Calculations on a nanosheet of Br3Cl3Cr2 with DFT-PBE (remark: doubtful) yield an ionization energy of 6.28 eV.
With DFT-PBE, we obtain for a (010)-oriented surface of C4CaMg in Cm (d_slab = 5.5 Å) an ionization energy of 5.87 eV.
In experiments on CdTe (phase not stated), the ionisation energy is 5.78 eV (p-type, quoted as hole affinity). With DFT-PBE, we obtain for the (10-10) surface of wurtzite CdTe in P63mc (4.0 Å film) an ionization energy of 5.37 eV.
Calculations on a (001)-oriented surface of FLi4N in I4_1/a (d_slab = 7.4 Å) with DFT-PBE yield an ionization energy of 2.44 eV.
In the lab, the (110) surface of GaP (F-43m) shows an ionisation energy of 5.98 eV (single crystal, (110) face, 1x1 surface). With DFT-r2SCAN, we obtain for a (110)-oriented surface of zinc-blende gallium phosphide in F-43m (d_slab = 21.1 Å) an ionization energy of 5.57 eV.
With revPBE, we obtain for a (11-20)-oriented surface of wurtzite boron nitride (d_slab = 3.8 Å) an ionization energy of 6.08 eV.
With PBE+D3(BJ), we obtain for a nanosheet of 1T-hafnium diselenide (5L) an ionization energy of 5.43 eV.
With DFT-PBEsol, we obtain for a (010)-oriented surface of AlLi4O6Ta in Amm2 (d_slab = 10.3 Å) an ionization energy of 5.12 eV.
With DFT-HSE06, we obtain for a phosphorus substitutional on sulfur (P_S) (site 2 of 4) in a sheet of S4Se2Sn3 (1/12 substitution) (remark: doubtful) an ionization energy of 6.42 eV.
With DFT-PBE, we obtain for the (010) surface of SrSiN2 in P21/c (3.6 Å film) an ionization energy of 3.19 eV.
With r2SCAN+rVV10, we obtain for a sheet of MnCrAl2O4Cl4 in Fmm2 (1 layer) (remark: doubtful) an ionization energy of 6.60 eV.
With DFT-PBE, we obtain for a nanosheet of AgI4In in P2/m (1 ML) an ionization energy of 5.54 eV.
With PBE0@PBE, we obtain for the (11-20) surface of InBPSb in P3m1 (5.8 Å film) an ionization energy of 5.53 eV.
Calculations on a (001)-oriented surface of GeO4Sn in P2_1/c (d_slab = 9.8 Å) with DFT-PBEsol yield an ionization energy of 7.56 eV.
With DFT-PBE, we obtain for a (11-20)-oriented surface of BiIn2P in R3m (d_slab = 6.6 Å) an ionization energy of 4.41 eV.
With PBE+D3, we obtain for a sheet of GeS2 in P42/nmc (2 layers) an ionization energy of 5.67 eV.
Calculations on a (11-20)-oriented surface of BaCd2P2 in P-3m1 (d_slab = 8.9 Å) with HSE06@PBE yield an ionization energy of 4.21 eV.
Calculations on a (010)-oriented surface of AlAs2Ga3P2 in Cm (d_slab = 7.9 Å) with HSE06@PBE yield an ionization energy of 5.66 eV.
Measurements on CuI (F-43m) find an ionisation energy of 6 eV (photoemission threshold). With PBE+D3(BJ), we obtain for a (110)-oriented surface of marshite (copper(I) iodide) (d_slab = 6.3 Å) an ionization energy of 4.89 eV.
With HSE06@PBE, we obtain for a (111)-oriented surface of cubic diamond (carbon) (4.1 Å thick hydrogen-passivated film) an ionization energy of 4.68 eV.
Calculations on the (11-20) surface of In2PSb in R3m (8.8 Å film) with PBE+D3 yield an ionization energy of 4.84 eV.
Calculations on a (11-20)-oriented surface of As2Ga3P in P3m1 (d_slab = 3.9 Å) with DFT-PBEsol yield an ionization energy of 5.34 eV.
With r2SCAN+D3(BJ), we obtain for a sheet of In4TeSeS2 in Cm (3 layers) (remark: doubtful) an ionization energy of 5.42 eV.
In the lab, the (110) surface of AlSb (F-43m) shows an ionisation energy of 5.15 eV (single crystal, (110) face, photoelectric threshold). Calculations on a (110)-oriented surface of cubic aluminum antimonide (d_slab = 13.2 Å) with DFT-HSE06 yield an ionization energy of 5.27 eV.